DFT results

monoclinic ZrO2 (space group P21/c), Si on Zr's site, charge +1, spin 1/2, about C1 symmetry, nucleus: Zr with 7 O at 2.08 to 2.19 Å, 2.08 Å from the atom with the most spin; hybrid DFT (HSE06); e²qQ/h (⁹¹Zr) -39.5 MHz; nuclear quadrupole coupling asymmetry η 0.11; atomic spin population (Voronoi partitioning) -0.019 electrons; s-projected spin magnetization within the atom's PAW sphere -0.003 electrons; p-orbital spin population in the atom's PAW sphere -0.001 electrons; d-projected spin magnetization within the atom's PAW sphere -0.015 electrons
ordered Hf0.5Zr0.5O2 (space group Pc), substitutional N on the O site, polar orthorhombic phase, Hf and Zr in alternate (001) planes, charge 0, spin 1/2, on the O site with 2 Hf and 1 Zr at a mean 2.11 Å, about C1 symmetry, nucleus: Zr with 6 O at 2.04 to 2.29 Å and 1 N at 2.20 Å, 2.2 Å from the atom with the most spin; r2SCAN on HSE06 geometries (remark: this charge is never the stable one); e²qQ/h (⁹¹Zr) 15.3 MHz; atomic spin population (Voronoi partitioning) -0.008 electrons